Computed values

compound, symmetry, system, method, result
ZnSnBi2, "R3m, rhombohedral", +4.5% shear strain between [11-20] and [0001], GGA-PBEsol, ⟨d_NN⟩ 2.772 Å; d_min(Zn–first shell) 2.674 Å; longest Zn–neighbour distance in the first coordination sphere 2.835 Å
AlInGa2Zn2O8, "Pm, monoclinic", "-1.5% uniaxial strain along [100], other dimensions held", GGA-PBEsol, ⟨d_NN⟩ 1.928 Å; d_min(O–first shell) 1.838 Å; longest O–neighbour distance in the first coordination sphere 2.220 Å
2H-SnS2, P-3m1, "-2.4% biaxial strain in the (0001) plane, other dimensions held", PBE+D3(BJ), ⟨d_NN⟩ 2.557 Å; d_min(S–first shell) 2.557 Å; longest S–neighbour distance in the first coordination sphere 2.557 Å
HfTiC2, "Pmmn, orthorhombic", "+2.25% biaxial strain in the (010) plane, other dimensions held", GGA-PBE, ⟨d_NN⟩ 2.251 Å; d_min(C–first shell) 2.238 Å; longest C–neighbour distance in the first coordination sphere 2.363 Å
NiO (nickel monoxide), -, "freestanding sheet, -1.6% uniaxial strain in its plane, at right angles to a shortest lattice vector", GGA-PBE, ⟨d_NN⟩ 1.911 Å; geometric thickness (center to center of the outermost atoms) 0.000 Å; d_min(O–first shell) 1.911 Å; longest O–neighbour distance in the first coordination sphere 1.911 Å; resulting in-plane strain in the transverse direction 0.830 %
Sc2Ru2GeSi, "Pmn2_1, orthorhombic", on the lattice of Y2Ru2GeSi, GGA-PBE, ⟨d_NN⟩ 2.623 Å; average distance from the Sc site to its 16 nearest neighbors 3.223 Å
Sc4InN5, "Immm, orthorhombic", "+2.4% uniaxial strain along [001], other dimensions held", r²SCAN, ⟨d_NN⟩ 2.260 Å; d_min(N–first shell) 2.242 Å; longest N–neighbour distance in the first coordination sphere 2.361 Å
SrMnSbF, "P4/nmm, tetragonal", "+1.5% biaxial strain in the (001) plane, other dimensions held", r²SCAN, ⟨d_NN⟩ 2.651 Å; d_min(Mn–first shell) 2.761 Å; longest Mn–neighbour distance in the first coordination sphere 3.104 Å
Cs2GeCl3I3, "R3m, rhombohedral", "+1.5% uniaxial strain along [0001], other dimensions held", GGA-PBEsol, ⟨d_NN⟩ 2.787 Å; d_min(Ge–first shell) 2.312 Å; longest Ge–neighbour distance in the first coordination sphere 2.312 Å
Hf3ZrO8, "P-42m, tetragonal", "-3.6% biaxial strain in the (001) plane, other dimensions held", GGA-PBEsol, ⟨d_NN⟩ 2.028 Å; d_min(Zr–first shell) 2.048 Å; longest Zr–neighbour distance in the first coordination sphere 2.048 Å
TiZrO4, P-4m2, on the lattice of HfZrO4, GGA-PBEsol, ⟨d_NN⟩ 2.006 Å; average distance from the Ti site to its 4 nearest neighbors 1.980 Å
Co2AgCu2, "C2/m, monoclinic", "+2% uniaxial strain along [001], other dimensions held", GGA-PBEsol, ⟨d_NN⟩ 2.497 Å; d_min(Co–first shell) 2.469 Å; longest Co–neighbour distance in the first coordination sphere 2.918 Å
TiN (titanium mononitride), -, +3% shear strain between [001] and [110], GGA-PBE, ⟨d_NN⟩ 2.124 Å; d_min(Ti–first shell) 2.124 Å; longest Ti–neighbour distance in the first coordination sphere 2.124 Å
HfZrGe2O8, P-4m2, on the lattice of HfZrTi2O8, GGA-PBE, ⟨d_NN⟩ 1.977 Å; average distance from the Ge site to its 4 nearest neighbors 1.955 Å
P, -, sheet, r²SCAN, ⟨d_NN⟩ 2.244 Å; geometric thickness (center to center of the outermost atoms) 1.216 Å; lattice parameter along the a axis 3.267 Å; average distance from the P site to its 3 nearest neighbors 2.244 Å
Sr3LaTaAl3O12, Amm2, "+1.6% uniaxial strain along [100], other dimensions held", GGA-PBEsol, ⟨d_NN⟩ 2.049 Å; d_min(O–first shell) 1.881 Å; longest O–neighbour distance in the first coordination sphere 1.972 Å
GaAlO3, "Cm, monoclinic", "+1.6% biaxial strain in the (001) plane, other dimensions held", GGA-PBE, ⟨d_NN⟩ 1.857 Å; d_min(Ga–first shell) 1.849 Å; longest Ga–neighbour distance in the first coordination sphere 2.141 Å
BiSb3Te6, "R3m, rhombohedral", "+1% biaxial strain in the (0001) plane, other dimensions held", PBE+D3(BJ), ⟨d_NN⟩ 3.062 Å; d_min(Bi–first shell) 3.071 Å; longest Bi–neighbour distance in the first coordination sphere 3.246 Å
HfZrS4, "P2/m, monoclinic", on the lattice of HfTiS4, PBE+D3(BJ), ⟨d_NN⟩ 2.510 Å; average distance from the Zr site to its 6 nearest neighbors 2.525 Å
Al2PCl, "P-6m2, hexagonal", on the lattice of Ga2PCl, rev-vdW-DF2, ⟨d_NN⟩ 2.471 Å; average distance from the Al site to its 3 nearest neighbors 2.471 Å
LaYGa2O6, "P4/mmm, tetragonal", on the lattice of LaYAl2O6, GGA-PBEsol, ⟨d_NN⟩ 2.014 Å; average distance from the Ga site to its 6 nearest neighbors 1.864 Å
Ti3C2F, "P-4m2, tetragonal", +1.12% shear strain between [100] and [001], GGA-PBEsol, ⟨d_NN⟩ 2.159 Å; d_min(C–first shell) 2.126 Å; longest C–neighbour distance in the first coordination sphere 2.199 Å
β′-AgZn, -, +1.5% shear strain between [001] and [110], r²SCAN, ⟨d_NN⟩ 2.702 Å; d_min(Zn–first shell) 2.702 Å; longest Zn–neighbour distance in the first coordination sphere 2.740 Å
Ba3Sr3Mn2N6, "P-6, hexagonal", "+4.5% biaxial strain in the (0001) plane, other dimensions held", GGA-PBEsol, ⟨d_NN⟩ 2.138 Å; d_min(Mn–first shell) 1.701 Å; longest Mn–neighbour distance in the first coordination sphere 1.726 Å